Simulation summary

Crystal; Symmetry; System; Method; Remark; Result
orthorhombic magnesium tin nitride; Pna2_1, #33; interstitial N, in equilibrium with the phases into which the crystal would decompose; r2SCAN with HSE06 band edges; further charges may be stable; formation energy with Fermi level at valence band top (charge +3) 1.22 eV
monoclinic K2AuAlCl6; C2, #5; -; r2SCAN+rVV10; -; "field gradient Vzz (Au) -42.3 ×10²¹ V/m²; field gradient's asymmetry (Au) 0.00"
orthorhombic-I hafnium oxide; -; Hf-site Zr, in the growth that favours it most; r2SCAN with HSE06 band edges; further charges may be stable; formation energy with Fermi level in mid gap 0.05 eV
CdI2-type silicon disulfide; P-3m1, #164; -; r2SCAN+rVV10; -; "rms displacement at 298 K (Si, c) 0.109 Å; rms displacement at 298 K (Si, perpendicular to c) 0.070 Å; rms displacement at 298 K (S, c) 0.100 Å; rms displacement at 298 K (S, perpendicular to c) 0.076 Å"
monoclinic AgIn(SO4)2; C2/m, #12; vacant O site, site 4i at 0.27 0 0.11; DD-RSH-CAM; further charges may be stable; "transition level above valence band (+2/0) 2.68 eV; transition level below conduction band (+2/0) 4.41 eV"
tetragonal CoAuAl2; P4/mmm, #123; -; r2SCAN + SOC; -; magnetic anisotropy constant -0.089 MJ/m³
CuAuF6; P21/c; -; r2SCAN; -; "rms displacement along one axis at 298 K (Cu) 0.080 Å; rms displacement along one axis at 298 K (Au) 0.077 Å; rms displacement along one axis at 298 K (F) 0.121 Å"
tetragonal Ti5Mn4Rh; P4/mmm, #123; -; r2SCAN + SOC; -; "magnetic anisotropy constant 0.042 MJ/m³; magnetic anisotropy energy 0.0091 meV per magnetic atom"
tetragonal iron trialuminide; P4_2/mnm, #136; n-type conduction; HSE06 + SOC; -; "Seebeck coefficient at 900 K (doping 1e+18 per cm³) 135 μV/K; Seebeck coefficient at 900 K (doping 1e+19 per cm³) -309 μV/K; Seebeck coefficient at 900 K (doping 1e+20 per cm³) -338 μV/K; Seebeck coefficient at 900 K (doping 1e+21 per cm³) -176 μV/K"
SrTiO3/YAl0.25Lu0.75O3 interface grown on NdScO3(001); -; -; a dielectric-dependent hybrid + SOC; the hole barrier from the first layer into the second missed its lab check; hole barrier from the first layer into the second 0.241 eV
hexagonal NbCrSi; P-62m, #189; -; r2SCAN; -; "mean field temperature 664 K; Curie Weiss temperature 664 K; magnon bandwidth 329 meV"
hexagonal BaPdO3; P6_3cm, #185; at 300 K; r2SCAN; -; "lattice thermal conductivity 11 W/(m K); lattice thermal conductivity in 100 nm grains 8.7 W/(m K); lattice thermal diffusivity 5.0 mm²/s"